With ωB97M-V//ωB97X-D3(BJ), we obtain for the BFBr⁻ + Br dissociation channel of isolated BFBr2⁻ (remark: not checked against measurements) a 0 K dissociation energy of 2.97 eV. With a collision-limit estimate on PBE0-D3(BJ), we obtain for the gas-phase reaction TiF4(NCMe) → TiF4 + MeCN (NCMe: acetonitrile) (remark: not checked against measurements; at the collision or kT/h limit) an upper bound on log10(k∞/s⁻¹) at 400 °C of 13.1.